Simulation summary

crystal, space group, system, theory, remark, total magnetic moment per atom [μ_B/atom], experiment
intermetallic Fe2Ni3Zn, No. 123, -, DFT (PBEsol), doubtful, 1.08, -
Nb6CrAs4, C2/m, -, DFT (PBE), -, 0.20, -
manganese vanadium oxide MnVO4, No. 65, -, DFT-LDA, -, 0.45, -
TiSi2C2Sn, No. 156, -, DFT (PBEsol), -, 0.10, -
VSSe, No. 187, -2% (0001) biaxial strain, r2SCAN+rVV10, -, 0.31, -
vanadium thallium oxide V2TlO5, No. 31, -, PBE+U, -, 0.12, -
intermetallic CoNi6Al, No. 123, -, DFT (PBEsol), -, 0.59, -
Sr2BiCrO5, Ima2, -, DFT (r2SCAN), -, 0.33, -
magnesium vanadium fluoride MgV2F10, No. 12, -, PBE+U, -, 0.00, -
gadolinium chloride GdCl3, No. 176, [0001] axis strained uniaxially by +1%, DFT (r2SCAN), -, 1.75, unstrained GdCl3 (P63/m): saturation moment per atom = 1.75 μB
Fe2PtNi, Cmmm, -, DFT (PBE), -, 1.61, -
O3-type NaCrS2, -, -, DFT (PBE), -, 0.75, -
Heusler MnNi2Sn, Fm-3m, +1% uniaxial strain along [110], DFT (PBEsol), -, 0.99, "unstrained MnNi2Sn (L2_1 Heusler, Fm-3m): saturation moment per atom = 1.05 μB"
TiTaCoAl3, Amm2, -, DFT (r2SCAN), -, 0.25, -
MnFe3Ge8, C222, -, optB88-vdW, -, 0.36, -
yttrium molybdenum selenide YMoSe3, No. 156, "uniaxially strained by +1.5% along [11-20], zero transverse strain", DFT-LDA, -, 0.00, -